Computed values

compound & space group & functional & result \\
\hline
Sn2Pd2Sr & P2_1/m & r²SCAN & formation enthalpy -0.75 eV/atom \\
TiSrN2 & P4/nmm & PBEsol, with HSE06's band energies & electron weighted mobility μw (mobility × DOS mass^(3/2)) 190 cm² V⁻¹ s⁻¹; p-type weighted mobility μp(md*/m0)^(3/2) 100 cm² V⁻¹ s⁻¹; in-plane hole mobility (ab plane of a tetragonal, trigonal or hexagonal crystal) 82 cm² V⁻¹ s⁻¹; electron mobility μn parallel to c (tetragonal, trigonal or hexagonal symmetry) 1 cm² V⁻¹ s⁻¹; ambipolar charge-carrier mobility (μ_amb) 95 cm² V⁻¹ s⁻¹ \\
La3P2S(010) surface & Immm & r2SCAN+rVV10 & surface energy 0.83 J/m^2 \\
Bi2Sn3In2 & Pnnm & r2SCAN+rVV10 & formation enthalpy 0.12 eV/atom \\
YZr2N3 & I4/mmm & r²SCAN & difference in reflectivity between polarization directions at a wavelength of 633 nm 10 points; mean imaginary relative permittivity ε″ due to interband transitions in the 800–2500 nm range 11.9; mean absorption cross section per unit volume of a small sphere in water at wavelengths from 700 to 1350 nm 2.6 μm² per μm³; mean absorption cross section per unit volume of a small sphere in water at wavelengths from 400 to 700 nm 48.9 μm² per μm³ \\
L12 InNi3 & - & r²SCAN & mass density 9.55 g/cm³; energy relative to competing phases 71 meV atom⁻¹; cohesion energy 4.13 eV/atom; density of states at the Fermi level 0.67 per eV per atom \\
Au13Li3 & Amm2 & r²SCAN & volume 16.8 Å³ per atom \\
Cd8Ho3 & R-3m & r²SCAN & minimum over directions of the r2SCAN phonon-limited resistivity ρ at 300 K 27.69 μΩ-cm \\